Relaxed structures from a DFT study of interstitial H in amorphous In-Ga-Mg oxide (In:Ga:Mg = 1:1:1)

They can include metastable forms and reference structures, such as a clean host or a free molecule. Learned potentials proposed many of the starting structures, and made any amorphous part.

A periodic cell (Ga22HIn22Mg22O88, charge -1), relaxed in r2SCAN:
155
Lattice="12.5103 0 0 0 12.5103 0 0 0 12.5103" pbc="T T T"
O 12.403 4.871 0.22
O 6.965 7.301 0.172
O 2.632 12.147 0.208
Ga 11.973 3.106 0.333
H 4.34 7.152 0.335
O 10.132 2.909 0.397
O 2.29 2.967 0.418
O 10.247 8.671 0.474
Ga 9.242 10.265 0.499
Mg 6.835 2.216 0.64
O 7.225 4.305 0.688
O 5.815 0.423 0.769
In 2.741 7.896 0.897
Mg 9.389 1.114 1.022
O 0.505 7.939 1.065
O 10.036 11.803 1.064
In 6.153 10.922 1.275
O 5.077 2.91 1.392
O 9.741 6.127 1.369
O 7.887 9.914 1.715
O 0.016 2.12 1.839
Mg 0.232 6.056 1.827
In 9.127 4.22 1.866
O 5.227 9.101 1.882
Mg 6.84 8.035 2.027
O 8.147 2.167 2.114
O 2.241 6.331 2.127
O 2.509 9.625 2.095
O 0.175 10.863 2.205
Mg 1.886 11.728 2.212
Mg 1.801 2.771 2.294
In 5.953 4.737 2.282
In 4.643 1.066 2.358
Mg 10.175 7.797 2.464
Ga 11.027 11.329 2.562
O 2.688 1.141 2.881
Mg 0.675 9.061 2.872
O 4.899 11.526 2.985
O 5.948 6.644 3.145
Ga 4.039 9.825 3.093
O 8.384 7.845 3.334
Ga 11.603 2.031 3.435
O 10.549 3.536 3.384
O 11.801 7.043 3.375
O 10.375 9.787 3.417
O 10.692 0.407 3.521
O 7.699 4.53 3.51
O 1.449 4.223 3.568
O 4.324 4.44 3.579
Ga 2.786 5.496 3.61
O 7.739 12.46 3.735
Ga 7.585 1.856 3.795
O 5.724 1.931 4.031
Ga 7.81 6.285 4.148
Mg 8.341 9.691 4.105
O 2.066 11.457 4.204
Mg 6.133 11.791 4.561
O 3.953 8.978 4.684
Ga 4.787 3.281 4.913
O 0.799 9.084 4.913
In 9.301 0.009 5.098
In 2.856 0.611 5.067
O 0.008 2.019 5.052
Ga 11.298 6.515 5.058
In 5.082 7.212 5.066
O 8.645 2.208 5.245
O 9.456 5.943 5.155
O 3.053 6.403 5.179
O 6.618 10.031 5.204
In 9.938 3.906 5.349
Mg 11.216 9.567 5.254
O 3.159 2.594 5.524
In 1.108 3.726 5.557
O 6.936 6.696 5.708
Ga 1.24 10.811 5.705
O 4.603 12.135 5.713
O 11.906 4.931 5.829
O 9.319 10.499 5.843
In 2.322 8.163 6.135
O 11.999 11.13 6.242
O 11.083 7.895 6.255
Mg 4.649 10.029 6.271
O 5.362 3.89 6.497
O 7.296 0.22 6.683
Mg 12.224 0.9 6.667
O 1.591 0.196 6.754
O 10.254 0.6 6.839
Mg 8.571 6.824 6.846
O 2.625 10.187 6.857
O 4.556 8.02 7.045
Mg 7.527 10.406 6.969
Ga 5.544 0.16 7.237
O 2.129 4.214 7.299
O 9.713 3.578 7.391
Mg 3.713 3.065 7.467
In 8.61 1.756 7.59
In 10.382 11.153 7.673
O 7.905 8.505 7.752
O 1.248 7.391 7.853
O 5.593 10.864 7.858
O 4.291 1.201 8.077
Ga 6.326 4.189 8.056
O 7.265 5.753 8.217
O 9.916 6.226 8.155
O 12.142 2.317 8.277
Ga 1.584 5.575 8.297
In 11.569 7.43 8.268
In 6.082 7.609 8.375
In 2.498 11.787 8.395
Ga 11.162 3.927 8.471
O 6.956 2.56 8.593
O 8.531 11.081 8.673
O 12.394 5.292 8.899
O 10.887 9.372 8.941
O 4.684 3.965 9.066
O 11.473 12.008 9.332
O 1.387 10.019 9.406
Ga 8.831 5.71 9.54
O 9.486 1.454 9.57
Mg 5.348 1.883 9.605
Ga 12.183 1.172 9.709
In 8.629 9.158 9.663
Ga 5.528 10.821 9.736
O 2.509 6.04 9.824
O 1.439 0.446 9.872
Mg 1.755 7.975 9.872
O 6.33 9.155 9.916
Ga 12.158 10.399 9.878
O 3.741 11.373 10.034
O 6.188 0.036 10.151
O 10.449 4.386 10.185
Ga 4.159 5.37 10.156
O 5.419 6.71 10.213
In 8.294 12.415 10.376
O 8.968 7.288 10.539
O 7.815 4.587 10.592
O 12.358 7.494 10.676
Mg 12.011 5.516 10.907
In 9.082 2.982 10.972
O 4.136 1.822 11.222
O 8.676 10.549 11.308
O 12.429 2.006 11.382
O 2.867 8.638 11.419
In 2.206 10.597 11.375
In 1.956 1.349 11.657
In 5.352 8.37 11.704
O 12.496 10.257 11.683
Mg 4.694 12.433 11.68
O 4.637 4.816 11.849
Mg 6.554 5.516 11.76
O 5.289 10.489 11.916
O 8.143 1.345 11.964
Ga 11.991 8.555 12.207
Ga 4.017 3.245 12.436
Mg 8.937 7.155 12.457

A periodic cell (Ga22HIn22Mg22O88, charge -1), relaxed in HSE06:
155
Lattice="12.5103 0 0 0 12.5103 0 0 0 12.5103" pbc="T T T"
O 12.398 4.865 0.214
O 6.954 7.297 0.17
O 2.621 12.129 0.196
Ga 11.974 3.098 0.334
H 4.338 7.186 0.328
O 2.305 2.949 0.423
O 10.133 2.906 0.391
O 10.244 8.674 0.47
Ga 9.245 10.273 0.49
Mg 6.835 2.21 0.65
O 7.216 4.298 0.7
O 5.809 0.411 0.776
In 2.728 7.908 0.898
Mg 9.379 1.116 1.009
O 0.501 7.949 1.071
O 10.03 11.807 1.08
In 6.139 10.911 1.268
O 5.078 2.905 1.393
O 9.717 6.123 1.361
O 7.876 9.916 1.676
Mg 0.239 6.068 1.808
O 0.015 2.135 1.854
In 9.128 4.216 1.862
O 5.235 9.101 1.897
Mg 6.844 8.035 2.026
O 8.149 2.162 2.118
O 2.246 6.328 2.109
O 2.514 9.62 2.11
O 0.174 10.872 2.215
Mg 1.887 11.726 2.222
Mg 1.81 2.758 2.298
In 5.966 4.729 2.296
In 4.656 1.065 2.365
Mg 10.17 7.792 2.452
Ga 11.025 11.332 2.574
O 2.708 1.132 2.881
Mg 0.675 9.076 2.873
O 4.906 11.522 2.98
O 5.96 6.64 3.147
Ga 4.047 9.824 3.096
O 8.387 7.851 3.334
Ga 11.598 2.027 3.444
O 10.53 3.519 3.389
O 11.787 7.031 3.358
O 10.378 9.79 3.428
O 7.712 4.541 3.499
O 10.704 0.397 3.551
O 1.485 4.215 3.572
O 4.337 4.45 3.579
Ga 2.799 5.503 3.594
Ga 7.592 1.859 3.802
O 7.743 12.472 3.763
O 5.731 1.953 4.018
Ga 7.813 6.29 4.146
Mg 8.361 9.675 4.138
O 2.053 11.476 4.214
Mg 6.14 11.767 4.549
O 3.975 8.992 4.691
Ga 4.779 3.28 4.909
O 0.812 9.082 4.913
Ga 11.287 6.511 5.039
In 9.3 0.014 5.114
In 2.864 0.604 5.081
O 0.007 2.028 5.06
O 3.069 6.435 5.148
In 5.092 7.227 5.061
O 9.449 5.94 5.163
O 6.641 10.03 5.212
O 8.647 2.22 5.251
In 9.941 3.912 5.35
Mg 11.221 9.568 5.26
O 3.161 2.581 5.519
In 1.103 3.73 5.542
O 6.934 6.698 5.7
Ga 1.239 10.806 5.705
O 4.62 12.141 5.7
O 11.906 4.93 5.788
O 9.329 10.51 5.853
In 2.33 8.164 6.134
O 11.096 7.888 6.238
Mg 4.657 10.031 6.277
O 12.006 11.116 6.258
O 5.349 3.9 6.489
O 7.311 0.237 6.71
Mg 12.228 0.903 6.67
O 1.597 0.185 6.765
O 10.256 0.603 6.843
Mg 8.549 6.818 6.854
O 2.624 10.181 6.855
O 4.567 8.022 7.042
Mg 7.535 10.412 6.976
Ga 5.552 0.167 7.226
O 2.118 4.221 7.277
O 9.741 3.57 7.385
Mg 3.708 3.071 7.458
In 8.609 1.771 7.594
In 10.387 11.165 7.678
O 1.24 7.384 7.842
O 7.892 8.504 7.76
O 5.599 10.874 7.85
Ga 6.303 4.197 8.048
O 4.315 1.22 8.06
O 7.244 5.758 8.228
O 9.896 6.25 8.168
In 11.56 7.428 8.241
O 12.151 2.299 8.302
Ga 1.571 5.57 8.292
In 6.075 7.621 8.381
In 2.473 11.754 8.401
Ga 11.167 3.897 8.494
O 6.955 2.585 8.591
O 8.545 11.076 8.675
O 12.379 5.289 8.885
O 10.894 9.367 8.926
O 4.668 3.982 9.057
O 11.486 12.007 9.335
O 1.379 10.017 9.404
Ga 8.811 5.733 9.543
O 9.438 1.456 9.569
Mg 5.348 1.883 9.595
Ga 12.224 1.153 9.723
In 8.628 9.165 9.657
Ga 5.52 10.822 9.722
O 2.496 6.031 9.816
O 1.463 0.435 9.886
Mg 1.728 7.959 9.884
O 6.324 9.164 9.914
Ga 12.149 10.388 9.875
O 3.736 11.356 10.019
O 6.185 0.026 10.154
O 10.455 4.367 10.19
Ga 4.15 5.378 10.155
O 5.395 6.728 10.205
In 8.282 12.415 10.374
O 8.947 7.309 10.542
O 7.835 4.606 10.615
O 12.344 7.483 10.685
Mg 12.001 5.512 10.902
In 9.074 2.984 10.972
O 4.143 1.818 11.222
O 8.699 10.562 11.295
O 12.451 1.985 11.397
O 2.818 8.635 11.43
In 2.2 10.591 11.365
In 1.973 1.337 11.669
In 5.365 8.368 11.7
O 12.495 10.242 11.67
Mg 4.7 12.427 11.676
O 4.634 4.809 11.837
Mg 6.551 5.506 11.775
O 5.276 10.475 11.92
O 8.136 1.352 11.961
Ga 11.988 8.551 12.209
Ga 4.026 3.239 12.436
Mg 8.924 7.16 12.455

A periodic cell (Ga22HIn22Mg22O88, charge -1), relaxed in r2SCAN:
155
Lattice="12.5103 0 0 0 12.5103 0 0 0 12.5103" pbc="T T T"
O 2.576 12.312 0.006
O 6.979 7.259 0.083
O 2.321 2.794 0.276
O 12.421 4.786 0.268
O 10.078 2.87 0.433
Ga 11.927 3.027 0.355
Mg 6.617 2.185 0.45
O 10.207 8.689 0.512
Ga 9.066 10.214 0.56
O 7.152 4.272 0.66
O 5.786 0.312 0.869
Mg 9.216 1.094 1.019
In 2.865 8.076 1.095
O 9.841 11.769 1.133
O 0.524 7.986 1.151
In 5.796 10.744 1.216
O 9.708 6.075 1.335
O 4.943 8.695 1.252
O 4.942 2.959 1.517
O 7.608 9.864 1.69
Mg 0.332 6.051 1.818
O 0.028 2.044 1.852
In 9.064 4.181 1.85
Mg 6.751 7.979 1.921
Mg 1.714 11.977 1.912
O 2.422 6.32 2.004
O 7.977 2.162 2.074
O 2.423 9.874 2.062
Mg 1.831 2.755 2.163
In 5.939 4.713 2.294
O 0.092 11.049 2.294
In 4.65 1.072 2.401
Mg 10.164 7.72 2.431
Ga 10.897 11.371 2.594
Mg 0.533 9.196 2.814
O 2.669 1.119 2.892
O 4.83 11.405 2.992
O 5.905 6.674 3.115
O 8.354 7.839 3.254
Ga 11.604 2.003 3.449
O 10.527 3.493 3.354
O 1.501 4.246 3.446
O 11.801 7.013 3.352
O 10.347 9.773 3.418
O 7.694 4.558 3.506
Ga 3.434 10.286 3.525
O 10.637 0.419 3.606
Ga 2.848 5.506 3.552
O 4.405 4.524 3.711
Ga 7.576 1.806 3.789
O 7.74 12.423 3.778
O 5.713 1.896 4.098
Ga 7.808 6.31 4.128
Mg 8.315 9.642 4.117
O 2.144 11.451 4.23
Mg 6.122 11.696 4.509
O 3.893 9.003 4.686
O 0.796 9.152 4.845
Ga 4.84 3.29 4.971
Ga 11.31 6.534 5.049
In 5.062 7.217 5.035
In 2.873 0.679 5.103
O 0.049 2.038 5.056
O 9.459 5.971 5.142
O 3.006 6.441 5.122
O 8.648 2.212 5.239
O 6.619 9.982 5.224
In 9.257 12.508 5.198
In 9.949 3.929 5.307
Mg 11.176 9.591 5.269
O 3.174 2.644 5.536
In 1.156 3.784 5.47
O 6.938 6.744 5.68
Ga 1.205 10.826 5.729
O 4.601 12.112 5.672
O 11.936 4.937 5.758
O 9.33 10.476 5.877
In 2.26 8.14 6.128
O 11.128 7.913 6.246
Mg 4.66 9.981 6.311
O 12.001 11.1 6.328
O 5.397 3.957 6.531
O 1.589 0.17 6.716
O 7.357 0.233 6.71
Mg 12.242 0.996 6.731
Mg 8.577 6.834 6.844
O 2.582 10.151 6.85
O 10.283 0.566 6.933
O 4.563 8.01 7.019
Mg 7.536 10.389 6.983
Ga 5.574 0.173 7.189
O 9.782 3.597 7.349
O 2.132 4.247 7.256
Mg 3.741 3.134 7.529
In 8.657 1.809 7.574
O 1.227 7.374 7.842
O 7.923 8.511 7.768
O 5.605 10.877 7.812
In 10.404 11.089 7.766
O 4.505 1.36 8.019
Ga 6.366 4.26 8.073
O 9.955 6.253 8.136
O 7.305 5.817 8.217
Ga 1.567 5.566 8.296
In 11.581 7.495 8.296
O 12.09 2.261 8.375
In 6.087 7.631 8.368
In 2.302 11.629 8.408
Ga 11.181 3.922 8.502
O 7.133 2.697 8.643
O 8.505 11.052 8.675
O 12.402 5.269 8.94
O 11.048 9.422 9.015
O 4.749 4.052 9.093
Ga 8.883 5.751 9.538
O 1.48 9.869 9.535
O 9.599 1.566 9.622
Mg 5.561 1.955 9.587
In 8.652 9.172 9.685
Ga 5.514 10.903 9.682
Ga 11.581 1.141 9.778
O 2.487 6.029 9.823
O 10.925 11.899 9.753
O 0.87 12.447 9.794
H 2.655 2.229 9.947
O 6.296 9.215 9.887
O 3.722 11.572 9.903
Mg 1.732 7.902 10.017
Ga 12.312 10.666 10.05
O 6.288 0.033 10.094
O 10.422 4.41 10.199
Ga 4.133 5.396 10.2
O 5.392 6.748 10.212
In 8.412 12.379 10.375
O 9.059 7.329 10.522
O 7.822 4.69 10.611
O 12.377 7.437 10.799
In 9.008 3.056 11.028
Mg 12.025 5.475 10.958
In 1.788 1.382 11.222
O 12.247 1.924 11.374
In 2.486 10.541 11.397
O 8.525 10.502 11.364
O 5.038 2.09 11.454
O 3.035 8.477 11.542
Mg 4.797 0.117 11.635
In 5.387 8.401 11.631
Mg 6.502 5.504 11.764
O 0.165 10.236 11.808
O 5.018 10.596 11.788
O 8.107 1.341 11.903
O 4.51 4.978 11.963
Ga 12.009 8.579 12.255
Ga 4.024 3.279 12.423
Mg 8.945 7.118 12.422

A periodic cell (Ga22HIn22Mg22O88, charge -1), relaxed in HSE06:
155
Lattice="12.5103 0 0 0 12.5103 0 0 0 12.5103" pbc="T T T"
O 2.564 12.291 0.003
O 6.957 7.254 0.075
O 2.331 2.778 0.29
O 12.413 4.788 0.262
O 10.072 2.873 0.428
Ga 11.922 3.029 0.36
Mg 6.616 2.188 0.454
O 10.2 8.691 0.514
Ga 9.066 10.222 0.551
O 7.14 4.27 0.668
O 5.772 0.311 0.876
Mg 9.203 1.097 1.008
In 2.858 8.092 1.104
O 0.522 8.01 1.169
O 4.932 8.696 1.238
In 5.781 10.745 1.209
O 9.83 11.773 1.151
O 9.673 6.073 1.328
O 4.941 2.962 1.516
O 7.587 9.856 1.628
In 9.057 4.179 1.847
Mg 0.332 6.073 1.8
O 0.022 2.068 1.868
Mg 6.746 7.983 1.912
Mg 1.726 11.971 1.908
O 2.414 6.339 2.009
O 7.978 2.16 2.076
O 2.428 9.877 2.085
Mg 1.836 2.743 2.175
In 5.941 4.714 2.298
O 0.094 11.073 2.296
In 4.658 1.082 2.405
Mg 10.153 7.711 2.416
Ga 10.896 11.379 2.604
Mg 0.545 9.231 2.812
O 2.684 1.106 2.894
O 4.837 11.399 2.987
O 5.909 6.68 3.112
O 11.774 6.984 3.33
O 8.354 7.848 3.257
O 10.501 3.477 3.363
O 10.356 9.781 3.429
Ga 11.593 2.002 3.459
O 1.534 4.236 3.464
O 7.691 4.57 3.49
Ga 2.856 5.516 3.547
Ga 3.439 10.299 3.54
O 10.64 0.412 3.631
O 4.409 4.532 3.703
Ga 7.575 1.814 3.794
O 7.733 12.439 3.804
O 5.713 1.92 4.084
Ga 7.806 6.314 4.121
Mg 8.348 9.612 4.179
O 2.153 11.457 4.25
Mg 6.128 11.667 4.497
O 3.915 9.025 4.699
O 0.811 9.153 4.842
Ga 4.83 3.298 4.965
Ga 11.29 6.519 5.024
In 5.076 7.245 5.032
In 2.888 0.671 5.12
O 0.039 2.047 5.065
O 9.445 5.957 5.148
O 3.033 6.476 5.099
In 9.247 0.003 5.209
O 8.642 2.223 5.245
O 6.642 9.978 5.236
In 9.947 3.926 5.311
Mg 11.193 9.592 5.265
O 3.178 2.632 5.534
In 1.147 3.779 5.466
O 11.93 4.931 5.729
O 6.937 6.747 5.67
Ga 1.209 10.825 5.735
O 4.625 12.12 5.668
O 9.337 10.482 5.884
In 2.27 8.145 6.123
O 11.123 7.905 6.209
Mg 4.667 9.984 6.328
O 12.008 11.084 6.335
O 5.394 3.955 6.524
O 1.592 0.161 6.723
O 7.379 0.248 6.741
Mg 12.242 0.997 6.732
O 10.285 0.563 6.928
Mg 8.554 6.825 6.851
O 2.58 10.148 6.857
O 4.581 8.018 7.021
Mg 7.54 10.39 6.998
Ga 5.592 0.179 7.187
O 2.124 4.249 7.24
O 9.809 3.583 7.348
Mg 3.743 3.138 7.52
In 8.671 1.815 7.583
O 1.207 7.358 7.8
O 7.911 8.508 7.779
O 5.616 10.888 7.813
In 10.407 11.088 7.756
O 4.526 1.372 8.009
Ga 6.356 4.258 8.066
O 9.941 6.275 8.142
O 7.289 5.818 8.227
In 11.575 7.497 8.239
Ga 1.557 5.566 8.286
O 12.095 2.243 8.391
In 6.081 7.638 8.379
In 2.286 11.618 8.413
Ga 11.191 3.9 8.518
O 7.141 2.709 8.64
O 8.521 11.046 8.679
O 12.396 5.265 8.933
O 11.054 9.405 8.989
O 4.742 4.063 9.082
Ga 8.878 5.763 9.544
O 1.473 9.854 9.531
O 9.601 1.545 9.637
Mg 5.566 1.959 9.582
In 8.652 9.173 9.682
Ga 5.507 10.899 9.682
O 10.963 11.888 9.706
Ga 11.599 1.123 9.789
O 2.486 6.043 9.799
O 0.897 12.432 9.82
O 6.293 9.217 9.893
O 3.716 11.544 9.888
H 2.678 2.209 9.984
Ga 12.306 10.633 10.036
O 6.285 0.027 10.091
Mg 1.712 7.894 10.051
O 10.423 4.4 10.195
Ga 4.126 5.402 10.19
O 5.367 6.765 10.207
In 8.395 12.381 10.369
O 9.04 7.34 10.526
O 7.842 4.696 10.628
O 12.38 7.427 10.834
In 9.012 3.053 11.024
Mg 12.012 5.479 10.954
In 1.787 1.372 11.243
O 8.574 10.518 11.342
O 12.251 1.911 11.387
In 2.466 10.547 11.378
O 5.048 2.086 11.452
Mg 4.812 0.116 11.633
In 5.382 8.403 11.631
O 3.016 8.499 11.561
Mg 6.498 5.493 11.769
O 0.153 10.222 11.793
O 5.029 10.599 11.783
O 8.103 1.348 11.895
O 4.505 4.962 11.94
Ga 12.002 8.576 12.269
Ga 4.028 3.269 12.42
Mg 8.922 7.122 12.422
